Simulation summary

pristine Ru(0001) against a methylated amorphous SiO2 model of SiOCH bearing 2.8 Si-CH3 and 1.4 OH groups per nm², initial uptake of bis(ethylcyclopentadienyl)ruthenium after the inhibitor benzenethiol (100 Pa; a layer with a one-molecule gap in each cell wherever it stays), at 10 Pa precursor by transition-state theory on rev-vdW-DF2//r²SCAN+rVV10 (no better than guessing on published processes) (remark: this method missed its lab check on sticking probabilities; first steps on ideal surfaces, not a film's selectivity; one patch of a glass that a learned potential made; the limits are for a further step that takes 1 s or no time; the slab may have a lower form; this approach missed its lab check on selectivity; uptake on Ru(0001) may be too high; uptake on SiOCH may be too high) -> lower limit of log10 r_uptake(Ru(0001)) − log10 r_uptake(SiOCH) at 150 °C 19.1, lower limit of log10 r_uptake(Ru(0001)) − log10 r_uptake(SiOCH) at 250 °C 16.4, log10(uptake rate on Ru(0001) / uptake rate on SiOCH) at 150 °C, upper limit 22.0, log10(uptake rate on Ru(0001) / uptake rate on SiOCH) at 250 °C, upper limit 17.8